DFT results

Cl2 adsorbed on α-cristobalite SiO2(101) with 2.4 OSiMe3 and 2.4 OH per nm² (coverage 0.61 per nm², reacted: split into CH3Cl (with CH3 from the surface, unbound) and Cl (on Si), 1 Cl-Cl bond opened) was studied in RPBE-D3//r²SCAN+rVV10 (remark: not checked against measurements; one of several forms of this termination; other products may be lower), where its reactive adsorption energy from the gas (negative if exothermic) equals -2.49 eV.
Within ωB97M-V//ωB97X-D3(BJ), the gas-phase dissociation IrMeF3⁺ → IrF3 + CH3⁺ (remark: not checked against measurements) is found to have a reaction energy for dissociation at 0 K of 2.20 eV.
Within GGA-PBEsol, wurtzite ZnO with Mg on 25% of the cation sites, with the dopants filling adjacent basal planes in turn (stress-free, Zn36Mg12O48 cell, single domain) (remark: not checked against measurements) is found to have an elastic stiffness C11 of 201 GPa, an elastic stiffness C12 of 118 GPa, an elastic stiffness C13 of 103 GPa, an elastic stiffness C33 of 195 GPa and an elastic stiffness C44 of 39 GPa.
Within optB88-vdW//r²SCAN+rVV10, the reaction Ta(NtBu)(NMe2)3 → C10H26N4Ta* + H* (by C-H scission; Ta(NtBu)(NMe2)3 = (tert-butylimido)tris(dimethylamido)tantalum) at a full inhibitor layer of butanethiol (bound by BuSH → C4H9* + S* + ½ H2; 2.7 per nm²), less one molecule per cell, on clean W(110) (1.48 nm² cell) (remark: not checked against measurements; an unconfirmed saddle; the inhibitors move aside, over an unknown barrier) is found to have a ΔE‡ relative to the separated reactants of -0.13 eV, a barrier height measured from the adsorbed state of 0.87 eV and a transition-state energy difference between the inhibited and uninhibited surfaces (inhibited − uninhibited, each at its best site) of 3.13 eV.
an unsupported 12-cation-layer HfO2 (110) slab cleaved from the cubic Fm-3m phase (bare, held to its symmetry) was studied in r²SCAN+rVV10 (remark: not checked against measurements; keeps its phase only while its symmetry is held; the k-mesh can miss a band edge), where its Eea relative to the bulk conduction-band edge (mean of both sides) equals 1.29 eV.
dissociation of adsorbed AlCl4 into AlCl3* and Cl* on Al-terminated Al3Ti(110) was studied in r²SCAN+rVV10//rev-vdW-DF2 (remark: the same calculation in rev-vdW-DF2 missed its lab check), where its activation energy from the adsorbed reactant equals 0.02 eV.
Within transition-state theory on HSE06-D3(BJ)//r²SCAN+rVV10 with a ωB97M-V cluster correction, the etch step (*GeH)(*Si)2SiH + HCl(g) → (*GeH)(*Si)SiHCl + *SiH (HCl breaking the Si-Si back bond) on dimerized Si0.5Ge0.5(100)-(2×1) with all dimer atoms singly capped by hydrogen (at the Si that starts bonded to H at 1.49, Si at 2.35, Si at 2.36 and Ge at 2.46 Å, whose 2.36 Å bond breaks, 1.22 nm² cell) (remark: r2SCAN+rVV10 missed its lab check on barriers; a lower path may exist; one random arrangement of the alloy) is found to have a log₁₀ of the barrier-crossing rate (s⁻¹ per free site) from the gas phase at 25 °C and 1 Torr of -19.0, a log₁₀ of the barrier-crossing rate (s⁻¹ per free site) from the gas phase at 250 °C and 1 Torr of -9.5, a log₁₀ of the barrier-crossing rate (s⁻¹ per free site) from the gas phase at 600 °C and 1 Torr of -4.2, a decadic logarithm of the barrier-crossing rate constant in s⁻¹ from the adsorbed state at 25 °C of -12.8 and a decadic logarithm of the barrier-crossing rate constant in s⁻¹ from the adsorbed state at 250 °C of -2.2.
Within RPBE//rev-vdW-DF2, the reaction MoO(NH2)Cl2* → MoO(NH)Cl2* + H* on Mo/N-terminated β-Mo2N(001) (remark: this method puts whole depositions too far uphill) is found to have an energy of reaction with all species adsorbed separately of 0.22 eV.
Within optB88-vdW//rev-vdW-DF2, the reaction Ru(PhEt)(chd)* → Ru(chd)* + PhEt* on Ru(0001) precovered with 10.1 H per nm² (1.59 nm² cell, PhEt: ethylbenzene, chd: 1,3-cyclohexadiene) (remark: the same calculation in rev-vdW-DF2 missed its lab check on clean surfaces' barriers; the search may have missed a lower arrangement of the layer; the path may rise further; any barrier to entering the layer is left out; only an estimate, as no saddle converged) is found to have an ETS − E(gas-phase reactant) of -0.24 eV.
substitutional W at a top-layer Ru site of Al/Ru-terminated RuAl(110) was studied in RPBE on rescaled rev-vdW-DF2 geometries (remark: the same calculation in rev-vdW-DF2 missed its lab check on pure metals), where its reaction energy ΔE for host + W(s) → W-substituted host + Ru(s) equals 0.98 eV and its segregation energy relative to the equivalent site 4.2 Å below the surface (negative if this site is favored) equals -0.28 eV.
Within scalar-relativistic Hartree-Fock, the F + Y system (two neutral atoms in free space) (lowest electronic state found, head-on collision, by centre-of-mass energy) (remark: not checked against measurements) is found to have a distance of closest approach at 1 eV of 1.453 Å, a distance of closest approach at 3 eV of 1.403 Å, a distance of closest approach at 10 eV of 1.281 Å, a distance of closest approach at 30 eV of 1.097 Å, a distance of closest approach at 100 eV of 0.864 Å and a distance of closest approach at 300 eV of 0.664 Å.
Within r²SCAN+rVV10, the etch step *NH + HF(g) → F (on 1 Ga) + *NH-H (HF splitting its H-F bond; once the site has reacted with 1 HF) on unpassivated GaN(10-10) surface (0.99 nm² cell) (remark: not checked against measurements; a higher saddle may lie on the way) is found to have a barrier height ΔE‡ above the adsorbed pre-reaction complex of 0.96 eV, a saddle-point energy relative to the separated-reactant asymptote of -0.30 eV and an activation energy of the reverse reaction of 1.13 eV.